Simulation summary

HSE06 hybrid DFT gives GaLiNaS4Sb (P2/m) an enthalpy of formation of -0.77 eV atom⁻¹. DFT (PBEsol) predicts that BrCsO3U (P2_1/m) (ε_[010] = +2%, uniaxial) has a V/N of 23.8 Å3/atom. r2SCAN meta-GGA gives Ag2CaCs2MgS4 (C222) an enthalpy of formation of -1.29 eV atom⁻¹. r2SCAN meta-GGA gives Pd5Ni4 (Immm) (spins ferromagnetic) an enthalpy of formation of 0.01 eV atom⁻¹.